Simulation summary

CH3C(O)CHC(O)CHO(ads) → CH3C(O)CHC(O)CO(ads) + H(ads) on the Cu(111) surface by harmonic transition-state theory on r2SCAN+rVV10//rev-vdW-DF2 (remark: the same calculation in rev-vdW-DF2 missed its lab check on barriers) → log10 of the forward rate constant in s⁻¹ (200 °C) 4.6, log10 of the forward rate constant in s⁻¹ (300 °C) 6.3, log10 of the forward rate constant in s⁻¹ (400 °C) 7.5, log10 of the backward rate constant in s⁻¹ (300 °C, per site at unit coverages) 9.0
reaction Ru(tmm)* + O* → Ru(CH2C(CH)CH2)* + OH* on Ru(10-15), tmm: trimethylenemethane by harmonic transition-state theory on optB88-vdW//rev-vdW-DF2 (remark: the same calculation in rev-vdW-DF2 missed its lab check on barriers) → log10 of the forward rate constant in s⁻¹ (200 °C, per site at unit coverages) -6.7, log10 of the forward rate constant in s⁻¹ (300 °C, per site at unit coverages) -3.3, log10 of the forward rate constant in s⁻¹ (400 °C, per site at unit coverages) -1.0, log10 of the backward rate constant in s⁻¹ (300 °C, per site at unit coverages) -0.8
the reaction BHF2* → BF2* + H* on Mo(321) by harmonic transition-state theory on rev-vdW-DF2 (remark: this method missed its lab check on barriers) → log10 of the forward rate constant in s⁻¹ (200 °C) 11.8, log10 of the forward rate constant in s⁻¹ (300 °C) 12.2, log10 of the forward rate constant in s⁻¹ (400 °C) 12.4, log10 of the backward rate constant in s⁻¹ (300 °C, per site at unit coverages) 9.5, log10 of the reaction probability per collision from the gas (300 °C) 0.0
reaction Ni(Cp)* → Ni* + (Cp)* on Ni(111) by harmonic transition-state theory on optB88-vdW//rev-vdW-DF2 (remark: the same calculation in rev-vdW-DF2 missed its lab check on barriers) → log10 of the forward rate constant in s⁻¹ (200 °C) 7.1, log10 of the forward rate constant in s⁻¹ (300 °C) 7.9, log10 of the forward rate constant in s⁻¹ (400 °C) 8.5, log10 of the backward rate constant in s⁻¹ (300 °C, per site at unit coverages) 9.9
fragmentation of adsorbed Al(C2H5)2Cl into Al(C2H5)Cl and C2H5 adspecies on Al-terminated RuAl(100) by harmonic transition-state theory on r2SCAN+rVV10//rev-vdW-DF2 (remark: the same calculation in rev-vdW-DF2 missed its lab check on barriers; the saddle has no imaginary mode on a rigid slab) → log10 of the forward rate constant in s⁻¹ (200 °C) 2.3, log10 of the forward rate constant in s⁻¹ (300 °C) 4.2, log10 of the forward rate constant in s⁻¹ (400 °C) 5.5, log10 of the backward rate constant in s⁻¹ (300 °C, per site at unit coverages) 8.2, log10 of the reaction probability per collision from the gas (300 °C) 0.0
the reaction SiH3SiH2* → SiH3* + SiH2* on Si-terminated tetragonal WSi2(112) by harmonic transition-state theory on r2SCAN+rVV10//rev-vdW-DF2 (remark: the same calculation in rev-vdW-DF2 missed its lab check on barriers; no saddle, as the path falls straight to the products) → log10 of the forward rate constant in s⁻¹ (200 °C) 7.5, log10 of the forward rate constant in s⁻¹ (300 °C) 8.3, log10 of the forward rate constant in s⁻¹ (400 °C) 8.9, log10 of the backward rate constant in s⁻¹ (300 °C, per site at unit coverages) 2.7
the reaction H2* → 2 H* on Si-terminated IrSi(011) (axes b < a < c) by harmonic transition-state theory on r2SCAN+rVV10//rev-vdW-DF2 (remark: the same calculation in rev-vdW-DF2 missed its lab check on barriers; the saddle is mainly another motion than the bond's breaking) → log10 of the forward rate constant in s⁻¹ (200 °C) 6.6, log10 of the forward rate constant in s⁻¹ (300 °C) 7.3, log10 of the forward rate constant in s⁻¹ (400 °C) 7.8, log10 of the backward rate constant in s⁻¹ (300 °C, per site at unit coverages) 1.6, log10 of the reaction probability per collision from the gas (300 °C) -4.3
AlCl2_ad → AlCl_ad + Cl_ad on Al-terminated γ-TiAl (110) by harmonic transition-state theory on RPBE//rev-vdW-DF2 → log10 of the forward rate constant in s⁻¹ (200 °C) 9.5, log10 of the forward rate constant in s⁻¹ (300 °C) 10.0, log10 of the forward rate constant in s⁻¹ (400 °C) 10.4, log10 of the backward rate constant in s⁻¹ (300 °C, per site at unit coverages) 11.6
the reaction CNH2* → NH2* + C* on Al-terminated Al3Ti(110) by harmonic transition-state theory on rev-vdW-DF2 (remark: this method missed its lab check on barriers) → log10 of the forward rate constant in s⁻¹ (200 °C) 4.2, log10 of the forward rate constant in s⁻¹ (300 °C) 5.8, log10 of the forward rate constant in s⁻¹ (400 °C) 6.9
the reaction AlH3Cl* → AlH2Cl* + H* on Ir(111) by harmonic transition-state theory on RPBE//rev-vdW-DF2 (remark: a bond is so stretched that an adsorbate may be little more than its pieces; no saddle was found on the path) → log10 of the forward rate constant in s⁻¹ (200 °C) 11.8, log10 of the forward rate constant in s⁻¹ (300 °C) 12.1, log10 of the forward rate constant in s⁻¹ (400 °C) 12.4, log10 of the backward rate constant in s⁻¹ (300 °C, per site at unit coverages) 12.1
surface reaction Ti(NH3)Cl3_ads → Ti(NH2)Cl3_ads + H_ads on TiN(100), N/Ti termination by harmonic transition-state theory on rev-vdW-DF2 (remark: this method missed its lab check on barriers) → log10 of the forward rate constant in s⁻¹ (200 °C) 8.3, log10 of the forward rate constant in s⁻¹ (300 °C) 8.9, log10 of the forward rate constant in s⁻¹ (400 °C) 9.4, log10 of the backward rate constant in s⁻¹ (300 °C, per site at unit coverages) 3.3
reaction H2* + I* → HI* + H* on Al-terminated θ-CuAl2(001) by harmonic transition-state theory on r2SCAN+rVV10//rev-vdW-DF2 (remark: the same calculation in rev-vdW-DF2 missed its lab check on barriers; only an estimate, as no saddle converged) → log10 of the forward rate constant in s⁻¹ (200 °C, per site at unit coverages) -5.8, log10 of the forward rate constant in s⁻¹ (300 °C, per site at unit coverages) -3.0, log10 of the forward rate constant in s⁻¹ (400 °C, per site at unit coverages) -1.1, log10 of the backward rate constant in s⁻¹ (300 °C, per site at unit coverages) 12.9